DFT results

crystal & case & functional & remark & result \\
\hline
amorphous Nb2O5 & reaction Nb-O + H2S → Nb-SH + H-O of one molecule with one Nb-O bond, at one 2.01 Å bond picked for a low transition state, with the attacked Nb bonded to 5 O, and the leaving O to 2 Nb at an angle of 151° to the bond & PBE0-D3(BJ) on r²SCAN+rVV10 geometries & the same calculation in r2SCAN+rVV10 missed its lab check on reaction energies; a learned potential made the glass; other bonds change too; the search is unsure in glasses with a metal; the attacked bond doesn't fully break & net reaction energy E_rxn (reference: molecule in vacuum and empty glass matrix, negative values favorable) -0.54 eV \\
CH3N(C)CH2CH(CH3)O* + O* → CH3N(C)CH2C(CH3)O* + OH* on Ni(111) & - & rev-vdW-DF2 & not checked against measurements & Δ_rE for separately adsorbed species 0.56 eV \\
dissociation step *CHCCCHCCO → *CHCCCHC + *CO on the (100) facet of Ir & - & optB88-vdW//rev-vdW-DF2 & not checked against measurements & Δ_rE for separately adsorbed species -0.41 eV \\
GeS2 in the amorphous state & reaction S-S + CH3OH → S-OCH3 + H-S of one molecule with one S-S bond, min. found across such bonds & r²SCAN on r²SCAN+rVV10 geometries & the same calculation in r2SCAN+rVV10 missed its lab check on reaction energies; a learned potential made the glass & net reaction energy E_rxn (reference: molecule in vacuum and empty glass matrix, negative values favorable) 0.83 eV \\
a-SiBCN containing 8 at.% H (Si28B24N54C8H10 cell) & reaction Si-C + CH3OH → Si-OCH3 + H-C of one molecule with one Si-C bond, at a typical Si–C linkage of 1.9 Å, target Si bonded to 3 N and 1 C, leaving C to 2 B and 2 Si, with Si–C–X angles of 99°, 107° and 119° & r²SCAN+rVV10 & this method missed its lab check on reaction energies; the glass is a bond-switching model; this glass's gap and easiest reactions may be those of defects & net reaction energy E_rxn (reference: molecule in vacuum and empty glass matrix, negative values favorable) 4.07 eV \\
otherwise clean Ge(001)-2×1 with its in-plane lattice constant strained by −1.5% & reaction BH2* → BH* + H* (decomposition of an adsorbed fragment; the group's H moves to a surface Ge atom that is three or more bonds from its site, and its B atom bonds to a surface Ge atom that is two bonds from its site) at the two atoms of one dimer (Ge-BH2 and Ge-H), 2.48 nm² slab cell & rev-vdW-DF2//r²SCAN+rVV10 & not checked against measurements; the surface rearranged as it relaxed & ΔE_r (product at best site found) 0.17 eV \\
Ta3N5 in the amorphous state & reaction Ta-N + HCl → Ta-Cl + H-N of one molecule with one Ta-N bond, for one 2.12 Å bond chosen as representative, with 6 N around the Ta under attack and 4 Ta around the leaving N, at 88°, 99° and 171° to the bond & r²SCAN on r²SCAN+rVV10 geometries & the same calculation in r2SCAN+rVV10 missed its lab check on reaction energies; a learned potential made the glass; other bonds change too; the search is unsure in glasses with a metal; the molecule splits at another bond first; the attacked bond doesn't fully break & net reaction energy E_rxn (reference: molecule in vacuum and empty glass matrix, negative values favorable) 1.87 eV \\
SiHBr2* → SiBr2* + H* on the Sc/Si-terminated ScSi(010) surface (lattice constants c < a < b) & - & optB88-vdW//rev-vdW-DF2 & not checked against measurements; an adsorbate has partly split & Δ_rE for separately adsorbed species -0.35 eV \\
SiH3CH3* → CH3* + SiH3* on iPr-amd-precovered (1.3 nm⁻²) Ni/Si-terminated NiSi(111) & 1.54 nm² cell, iPr-amd: N,N'-diisopropylacetamidinate & optB88-vdW//rev-vdW-DF2 & not checked against measurements; an adsorbed state may be short-lived & Δ_rE for separately adsorbed species -0.82 eV \\
bare β-Ga2O3(010) & etch step *OH + *OH → *O + H2O(g) (H2O forming from OH and a neighbouring OH; once the site has reacted with 2 HCl), 1.37 nm² cell & r²SCAN+rVV10 & not checked against measurements; other bonds change too; the initial surface may have a lower form; the surface is metastable, as it has a lower form & reaction energy (to the separated products, at the best site found) 2.35 eV \\
ZrCpCl3* + AlH2* → ZrCpCl2* + AlH2Cl* on Al-terminated D0_23-ZrAl3(110) & - & rev-vdW-DF2 & this method puts whole depositions too far uphill & Δ_rE for separately adsorbed species -0.65 eV \\
hydrogenated amorphous Si network (H12Si108) in which 10% of the atoms are H & reaction Si-Si + HCl → Si-Cl + H-Si of one molecule with one Si-Si bond, min. found across such bonds & rev-vdW-DF2 on r²SCAN+rVV10 geometries & the same calculation in r2SCAN+rVV10 missed its lab check on reaction energies; a learned potential made the glass; some cells of the glass have a lower form & net reaction energy E_rxn (reference: molecule in vacuum and empty glass matrix, negative values favorable) -1.64 eV \\
dissociation step *CHNC → *CH + *CN on the (111) facet of Pt & - & rev-vdW-DF2 & not checked against measurements & Δ_rE for separately adsorbed species -0.40 eV \\
a-Si3N4 with 4.3 NH2/nm² and 4.3 NH/nm² & etch step (*N)2SiF2 + HF(g) → (*N)SiF3 + *NH (HF breaking the Si-N back bond, with a neighbouring group of the surface as the proton's relay; once the site has reacted with 1 HF), cleavage of the 1.73 Å bond of the Si initially coordinated by F at 1.59 and 1.61 Å and N at 1.73 and 1.75 Å, cell area 1.16 nm² & r²SCAN+rVV10 & not checked against measurements; one patch of a glass that a learned potential made; one site of one small amorphous model; other bonds change too; the surface is metastable, as it has a lower form & product energy relative to the separated reactants at the best site found -1.43 eV \\
the reaction SiI2OH* → SiIOH* + I* on Si-terminated Mo5Si3(110) & - & RPBE//rev-vdW-DF2 & not checked against measurements & Δ_rE for separately adsorbed species -0.91 eV \\
the reaction SiHCl3* → SiHCl2* + Cl* on Si-terminated tetragonal MoSi2(112) precovered with 2.4 (CH3)3CN per nm² & 1.65 nm² cell & r²SCAN+rVV10//rev-vdW-DF2 & not checked against measurements; the layer rearranges into a higher form than its reference, and a lower one may exist & Δ_rE for separately adsorbed species -0.95 eV \\
Y2O3 in the amorphous state & reaction Y-O + HBr → Y-Br + H-O of one molecule with one Y-O bond, for one 2.21 Å bond chosen as representative, with 6 O around the Y under attack and 4 Y around the leaving O, at 100°, 104° and 123° to the bond & r²SCAN+rVV10 & this method missed its lab check on reaction energies; a learned potential made the glass; other bonds change too; the search is unsure in glasses with a metal; the molecule falls apart with no barrier; the attacked bond doesn't fully break & net reaction energy E_rxn (reference: molecule in vacuum and empty glass matrix, negative values favorable) -0.28 eV \\
silicon-rich hydrogenated amorphous silicon nitride (SiN:H) with 13% H (modelled as Si52N56H16) & reaction Si-H + HCl → Si-Cl + H2 of one molecule with one Si-H bond, lowest found in a search over such bonds & PBE0-D3(BJ) on r²SCAN+rVV10 geometries & the same calculation in r2SCAN+rVV10 missed its lab check on reaction energies; the glass is a bond-switching model & reaction energy ΔE (from the isolated molecule and bare glass, byproduct released as gas, negative if favorable) -1.24 eV \\
otherwise hydrogen-terminated diamond(110) & reaction SiH2(g) → SiH2* (addition to dangling bonds; one Si atom bonds to the bare site) at a bare C atom, co-adsorbed H on an adjacent C, slab supercell with 1.07 nm² surface area per side & HSE06-D3(BJ)//r²SCAN+rVV10 & not checked against measurements; a structure isn't fully relaxed & reaction energy from separated reactants to product -2.47 eV \\
the reaction SiFI* → SiF* + I* on Si/Ti-terminated Ti5Si3(0001) & - & r²SCAN+rVV10//rev-vdW-DF2 & not checked against measurements; run without spin, with rev-vdW-DF2's change with spin added; the program warned about an electronic state & Δ_rE for separately adsorbed species -0.97 eV \\
the reaction HCl* → Cl* + H* on Si-terminated IrSi(011) (axes b < a < c) precovered with 5.1 OH per nm² & 1.57 nm² cell & RPBE//rev-vdW-DF2 & not checked against measurements & Δ_rE for separately adsorbed species -0.34 eV \\
otherwise clean Si(111)-(2×2) with adatoms & reaction F* + H* → HF(g) (recombinative desorption) at an adatom and the nearest rest atom (Si-F and Ge-H), 1.54 nm² slab cell & HSE06-D3(BJ)//r²SCAN+rVV10 & not checked against measurements & reaction energy to the separated products 2.46 eV; energy of reaction to the adsorbed products (desorption not included) 2.13 eV; energy of desorption of the gaseous product 0.34 eV \\
ligand dissociation step (cyclo[C(CH2)CHCHCHCH])Rh(CHD)(ad) → cyclo[C(CH2)CHCHCHCH](ad) + Rh(CHD)(ad) on the (100) facet of Rh & chd: 1,3-cyclohexadiene & r²SCAN+rVV10//rev-vdW-DF2 & this method puts whole depositions too far uphill; an adsorbate's ring lies on the surface, and has nearly left its metal & Δ_rE for separately adsorbed species -0.15 eV \\
dissociation of adsorbed Hf(NH2)Br3 into adsorbed Hf(NH)Br3 and H on the Hf/N-terminated HfN(100) surface & - & optB88-vdW//rev-vdW-DF2 & this method puts whole depositions too far uphill & Δ_rE for separately adsorbed species -0.40 eV \\